Simulation summary

HSE06-D3(BJ) run on a-SiO2 surface at a coverage of 4.1 OH/nm², band of the Si-O stretch of O bonded to Hf and Si (mixed with the antisymmetric Hf-O stretch of O bonded to Hf and Si; the lower in wavenumber of 2 such; one mode per cell) at the reacting site before the step (O)2HfCl2* + H2O → (O)2HfCl(OH)* + HCl (earlier: HfCl4 binds at O-H and loses Cl as HCl, then the grafted group loses Cl as HCl to another O-H), cell area 1.5 nm² (remark: one small patch, and a learned potential made the glass) finished: average length of the stretching bonds = 1.602 angstrom